crystal & space group & case & theory & remark & specific surface energy [J/m²] \\
\hline
Au1 Te4 Tl1 Zn2 & I-42m, tetragonal & (114) slab & r2SCAN & - & 0.25 \\
Br1 H1 Mg1 O1 & P63mc, hexagonal & (10-10) slab & r2SCAN+rVV10 & - & 0.25 \\
SnBi2Sb2 & P-3m1 & (01-13) surface & r2SCAN & perhaps lowered by a distortion & 0.34 \\
Hf1 Nb3 O6 & R-3, rhombohedral & (10-11) slab & r2SCAN & - & 1.04 \\
O8 Ru3 Ti1 & P21/c, monoclinic & (111) slab & r2SCAN & - & 1.12 \\
KFe2SbO6 & R-3 & (0001) surface & r2SCAN+U & may be polar & 0.85 \\
BeCl2 & Cmce & (110) surface & r2SCAN+rVV10 & - & 0.09 \\
O6 Ta1 Ti1 Y1 & P21/c, monoclinic & (001) slab & r2SCAN & - & 1.24 \\
As4 B2 Ge1 O13 Si1 & P1, triclinic & (10-1) slab & r2SCAN & may be polar & 0.60 \\
Ga1 Ge1 N3 Zn1 & Pna21, orthorhombic & (210) slab & r2SCAN & - & 1.72 \\
B1 F7 S1 & P213, cubic & (100) slab & r2SCAN+rVV10 & - & 0.12 \\
Mg1 O3 Zn2 & R3m, rhombohedral & (11-20) slab & r2SCAN & - & 1.28 \\
Co3RhSn3Ge3Te6 & R-3 & (31-42) surface, no spin & r2SCAN & - & 0.85 \\
Br5 Cs1 Ge2 & P1, triclinic & (1-10) slab & r2SCAN+rVV10 & - & 0.19 \\
Mg1 Se4 Zn3 & I-42m, tetragonal & (110) slab & r2SCAN+rVV10 & - & 0.57 \\
Li4 Nb1 O12 Ta3 & R3, rhombohedral & (10-11) slab & r2SCAN & - & 1.28 \\
Bi1 La1 Te5 & Cmcm, orthorhombic & (010) slab & r2SCAN+D4 & - & 0.18 \\
AuBe2 & P63/mmc & (10-11) surface & r2SCAN & - & 1.55 \\
ScSiS3 & P-31m & (0001) surface & r2SCAN+rVV10 & - & 0.13 \\
Ga2 O9 Tb4 & P21/c, monoclinic & (20-1) slab & r2SCAN & - & 1.29 \\
Sc2HfB6 & P6/mmm & (10-12) surface & r2SCAN & - & 3.02 \\
Al7 Cu2 Li1 Zn2 & P4/mmm, tetragonal & (103) slab & r2SCAN & - & 0.93 \\
PdCu6Zn & Fm-3m & (331) surface & r2SCAN & - & 1.67 \\
ZnBeS2 & P-4m2 & (100) surface & r2SCAN & - & 0.58 \\
Tc1 W3 & Fm-3m, cubic & (111) slab & r2SCAN & - & 3.40 \\
Cu2 Hg1 Si1 Te4 & Pmn21, orthorhombic & (230) slab & r2SCAN & - & 0.26 \\
Ga2 K1 Te3 Tl1 & P2/m, monoclinic & (021) slab & r2SCAN+rVV10 & - & 0.37 \\
Ca3 In1 Te4 & Pm-3m, cubic & (100) slab & r2SCAN & - & 0.32 \\
O2 Te1 & Fdd2, orthorhombic & (100) slab & r2SCAN & - & 0.49 \\
Be1 Ir1 & P-6m2, hexagonal & (0001) slab & r2SCAN & - & 2.63 \\
Ce2CdN2Se2 & P42/nmc & (001) surface & r2SCAN & - & 0.78 \\
Cs1 O8 Sm1 W2 & C2/c, monoclinic & (110) slab & r2SCAN+rVV10 & - & 0.83 \\